{"formula": "Nb2WSe2S4", "sg": "Cm", "xc": "GFN1-xTB (tight binding)", "remark": "doubtful: it includes the strain energy of another functional's geometry", "energy of mixing ΔE_mix (reference states: Nb2WSe6 and Nb2WS6, both in space group C2/m) [meV/atom]": -9.160}
{"formula": "FeCo3Ge", "sg": "Cmcm", "case": "(001) surface, 4.0 Å film", "xc": "r2SCAN", "remark": "doubtful", "spin polarisation of the electronic states near the Fermi level [%]": -27.88}
{"formula": "CoPtGe4", "sg": "R-3m", "case": "(11-20) surface, 6.1 Å film", "xc": "PBEsol", "WF [eV]": 4.71}
{"formula": "orthorhombic Ti2CrCN2(001) slab", "sg": "#71", "case": "13.3 Å thick", "xc": "r²SCAN+rVV10", "remark": "doubtful: it includes the strain energy of another functional's geometry", "surface energy [J m⁻²]": 3.19}